* BaPbO3 in Imma, started as C2/m: AM05 energy relative to the Imma structure 0.00 meV/atom
* stishovite (silica) in #136: GGA-PBEsol energy relative to the Imma structure 54.10 meV/atom
* orthorhombic strontium stannate in #63: rigid-ion Morse (force field) energy relative to the Imma structure 115.9 meV/atom
* orthorhombic cadmium stannate: GGA-PBE energy relative to the Imma structure 2.31 meV/atom